DFT results

Compound	Space group	Case	Theory	Remark	Zn 2p binding-energy shift from the defect-free crystal in the initial-state approximation (average of 2 atoms 2.9 Å from the defect center) [eV]	Zn 2p binding energy shift relative to defect-free bulk in the initial-state approximation (single atom 3.5 Å from the defect centre) [eV]	Zn 2p binding energy shift relative to defect-free bulk in the initial-state approximation (single atom 4.1 Å from the defect centre) [eV]	Zn 2p binding energy shift relative to defect-free bulk in the initial-state approximation (single atom 4.2 Å from the defect centre) [eV]	Zn 2p binding-energy shift from the defect-free crystal in the initial-state approximation (average of 2 atoms 4.3 Å from the defect center) [eV]
wurtzite ZnO	P63mc	Sn_{Zn}-V_{Zn}, charge 0	DFT-r2SCAN	such values missed their lab check, which had only other elements	0.35	0.47	-0.41	-0.41	-0.38